Computed values

1. elementary step *PO → *O + *P on Ru(10-15): optB88-vdW//rev-vdW-DF2 (remark: the same calculation in rev-vdW-DF2 missed its lab check) activation barrier from the adsorbed reactant 0.48 eV
2. bare W(110), (cyclopentadienyl)tris(dimethylamido)hafnium adsorbed on a full inhibitor layer of CF3COOH (bound by CF3COOH → C2OF3* + O* + ½ H2; 3.4 per nm²), less one molecule per cell,, 1.48 nm² cell: rev-vdW-DF2//r2SCAN+rVV10 (remark: not checked against measurements) molecular adsorption energy (negative if bound) -1.22 eV
3. Ti adatom on the mixed Si/Ti-terminated TiSi(010) surface (FeB structure), bulk-terminated surface: r²SCAN (remark: not checked against measurements; its lowest form is Ti on Si's site plus Si adatom; uses lower magnetic states in which it wasn't relaxed; this ideal face wouldn't be stable in equilibrium) effective formation energy (against the bulk, stoichiometric crystal at 300 °C) 1.00 eV
4. gaseous Ni(PF3), name: (trifluorophosphine)nickel: B2GP-PLYP-D3(BJ)//ωB97X-D3(BJ) (remark: not checked against measurements) vertical electron affinity 0.89 eV, adiabatic electron affinity 1.06 eV, anion vertical detachment energy 1.18 eV